Within PET-OMAD-S (machine-learned potential), the (11-20) surface of SnGe2SeTe2 (P3m1) (8.4 Å film) is found to have a surface energy σ of 0.30 J m-2.

Within LAK, the (010) surface of monoclinic Al₂Ga₂InAs₅ (#8) (8.2 Å film) (remark: doubtful: it includes the strain energy of another functional's geometry) is found to have a surface energy σ of 0.73 J m-2.